Calculated properties

At the DFT (r2SCAN) level, tetragonal BaIrSbF (P4/mmm) shows a thermal pressure coefficient at room temperature (r2SCAN) of 2.55 MPa/K.